Calculated properties

Cd5MgS4Se2 [Pmm2] was studied in r²SCAN, where its atomic volume equals 26.0 A^3/atom.

Mn3BeSe4 [Cm, no. 8] was studied in HSE, where its magnetization M equals 0.00 μB per atom.

Within GGA-PBEsol, BaSrCaFeO5 [Imm2] is found to have a lattice parameter along the a axis of 3.773 Å, a unit cell dimension b of 5.776 Å, a unit-cell edge length c of 11.16 Å, a ρ of 5.472 g/cm^3, a mean distance to the closest neighbouring atom of 2.110 Å and a distance from barium to the closest atom in its first coordination shell of 2.790 Å.

Within GGA-PBEsol, SnCdAg2SeSTe2 [Cm, no. 8] is found to have a ΔE_f of -0.22 eV/atom.